DFT results

transition-state theory on r²SCAN+rVV10 (no better than guessing on published processes) gives the initial uptake of MoCl5 after the inhibitor acetone (100 Pa; a full layer wherever it stays) on clean Mo(110) vs. amorphous SiO2 with 4.1 OH/nm² (precursor pressure of 10 Pa) (remark: this method missed its lab check on sticking probabilities; first steps on ideal surfaces, not a film's selectivity; one patch of a glass that a learned potential made; the slab has a lower form; this approach missed its lab check on selectivity; uptake on Mo(110) is rough; uptake on SiO2 may be too low) a log10 of the ratio of the uptake rate on Mo(110) to that on SiO2 at 250 °C of 0.9.